unmodified copper (100), ordered monolayer of the sulfonic acid C18H38O3S (R-SO3H → RSO3* + ½ H2, R = octadecyl), surface density 5.26 molecules per nm², 2 in each cell by rev-vdW-DF2 -> number of gauche torsions along the tails, Ng 0 per cell, average number of bonds formed with the substrate 3 per molecule, mean bond length between adsorbate O and surface Cu 2.09 angstrom
OH-terminated α-Al2O3(0001) with a bridging OH density of 15.3 nm⁻², ordered monolayer of the aminosilane C14H16F17NSi (O-H* + R-SiMe2(NMe2) → O-SiMe2R* + HNMe2, R = 1H,1H,2H,2H-perfluorodecyl), surface density 2.04 molecules per nm², 2 in each cell by rev-vdW-DF2 -> number of gauche torsions along the tails, Ng 0 per cell, average number of bonds formed with the substrate 1 per molecule, mean bond length between adsorbate Si and surface O 1.67 angstrom
unmodified molybdenum (110), ordered monolayer of the alcohol C12H26O (R-OH → RO* + ½ H2, R = dodecyl), surface density 4.77 molecules per nm², 1 in each cell by rev-vdW-DF2 -> number of gauche torsions along the tails, Ng 0 per cell, average number of bonds formed with the substrate 3 per molecule, mean bond length between adsorbate O and surface Mo 2.21 angstrom
(-111) face of bare monoclinic HfO2, ordered monolayer of the phosphonic acid C11H26NO3P (R-PO(OH)2 → RPO3H* + H*, R = 11-aminoundecyl, H* on a surface anion), surface density 4.58 molecules per nm², 2 in each cell by rev-vdW-DF2 (remark: a proton has passed between the heads, so the equation gives their average form) -> number of gauche torsions along the tails, Ng 0 per cell, average number of bonds formed with the substrate 1.5 per molecule, mean bond length between adsorbate O and surface Hf 2.16 angstrom